Compound  Symmetry  Case  Theory  Remark  Result
O vacancy holding one H in amorphous Ga-Zn oxide (Ga:Zn = 2:1)  -  site-averaged, N = 12, first shell 2 Ga + 1 Zn, EC − EF = 0, w.r.t. ½O2 and ½H2  HSE06  a learned potential made the glass; not checked against measurements  formation energy (charge +1) 3.68 eV
W(cyclo[CCHCHCHCHCH])(C6H6) adsorbed on Si-terminated tetragonal WSi2(112)  -  -  rev-vdW-DF2  this method missed its lab check  formation energy (against W(s), CH4(g) and H2(g)) 12.43 eV
CH3C(O)2CHC(CH3)O* on Ru(0001)  -  -  RPBE//rev-vdW-DF2  the same calculation in rev-vdW-DF2 missed its lab check  formation energy (against CH4(g), H2O(g) and H2(g)) 7.04 eV
N on O's site in amorphous In-Ga-Zn oxide (In:Ga:Zn = 1:1:4)  -  at an O site originally bonded to Zn at 1.91 Å, Zn at 1.95 Å, Zn at 1.96 Å, In at 2.18 Å, Fermi level at the conduction band minimum, against ½N2 and ½O2  HISS  a learned potential made the glass; not checked against measurements, and a related check on crystals missed; one site in one model  formation energy (charge +1) 6.83 eV; formation energy (charge -1) 4.22 eV
O at an interstitial site in amorphous In-Zn oxide (In:Zn = 1:5 at. ratio)  -  at a site where it rests at charge 0 as a peroxide ion, with O bonded to Zn at 1.96 Å, Zn at 2.01 Å, Zn at 2.17 Å, and O bonded to Zn at 2.05 Å, In at 2.20 Å, Fermi level at the conduction band minimum, against ½O2  HSE06  a learned potential made the glass; not checked against measurements, and a related check on crystals missed; a single hole may be bound too weakly; one site in one model; a lower form of another sort isn't counted  formation energy (charge -1) 1.01 eV
CH3CH adsorbed on the N/Ti termination of TiN(100)  -  -  r2SCAN+rVV10//rev-vdW-DF2  the same calculation in rev-vdW-DF2 missed its lab check  formation energy (against CH4(g) and H2(g)) 2.53 eV
F at an interstitial site in amorphous In-Zn oxide (In:Zn = 2:1 at. ratio)  -  fluoride site at q = -1, bond lengths F–Zn 2.05 and 2.34 Å, F–In 2.25 Å, EF at the CBM, referenced to ½F2  HSE06 (relaxed in HSE06)  a learned potential made the glass; not checked against measurements; one site in one model  formation energy (charge -1) -2.88 eV
a-InGaZnO4 with interstitial O  -  at a site where it rests at charge 0 as a peroxide ion, with O bonded to Ga at 1.84 Å, In at 2.18 Å, and O bonded to Zn at 1.98 Å, Zn at 2.02 Å, Fermi level at the conduction band minimum, against ½O2  r²SCAN  a learned potential made the glass; not checked against measurements, and a related check on crystals missed; a single hole may be bound too weakly; one site in one model  formation energy (charge -1) 0.10 eV
CH3CH(CH)NCH adsorbed on the Al/Co termination of CoAl(110)  -  -  r2SCAN+rVV10//rev-vdW-DF2  the same calculation in rev-vdW-DF2 missed its lab check; the slab's lower magnetic state isn't used  formation energy (against CH4(g), NH3(g) and H2(g)) 4.02 eV
molybdenum monocarbide (MoC)  P-6m2, #187  neutral point defect Va_{Mo}, rich limits from the elemental reference phases or the onset of spontaneous vacancy formation, neglecting secondary compound phases  PBEsol on r2SCAN geometries  not checked against measurements  formation energy (Mo-rich) 6.28 eV; formation energy (C-rich) 5.83 eV
cyclo[C(CC)CCHCHCHCH] adsorbed on Mo(111)  -  -  rev-vdW-DF2  this method missed its lab check  formation energy (against CH4(g) and H2(g)) 7.02 eV
one N atom replacing one O atom in amorphous In-Ga-Zn oxide (In:Ga:Zn atomic ratio 1:4:1)  -  O site with O–Ga bonds of 1.83, 1.92 and 2.15 Å before defect formation, εF at the CBM, μ = ½E(N2) and ½E(O2)  r²SCAN  a learned potential made the glass; not checked against measurements, and a related check on crystals missed; a single hole may be bound too weakly; one site in one model  formation energy (charge 0) 4.58 eV
one F atom replacing one O atom in amorphous In-Ga-Zn oxide (In:Ga:Zn atomic ratio 3:1:1)  -  O site, d(O–Ga) = 1.85, 1.95 Å and d(O–In) = 2.16 Å in the pristine structure, EF = E_CBM, chemical potentials from ½F2 and ½O2  HSE06  a learned potential made the glass; not checked against measurements; one site in one model  formation energy (charge +1) -2.07 eV; formation energy (charge -1) 1.04 eV
CHCHCCHCHCHC* on Rh(111)  -  -  optB88-vdW//rev-vdW-DF2  the same calculation in rev-vdW-DF2 missed its lab check  formation energy (against CH4(g) and H2(g)) 6.38 eV
CH3C(CH2)CH2 adsorbed on the Al/Sc termination of Al3Sc(111)  -  -  rev-vdW-DF2  this method missed its lab check  formation energy (against CH4(g) and H2(g)) 2.91 eV
cyclo[CH2CH2CHCHCH]* on Co(0001)  -  -  r2SCAN+rVV10//rev-vdW-DF2  the same calculation in rev-vdW-DF2 missed its lab check  formation energy (against CH4(g) and H2(g)) 4.72 eV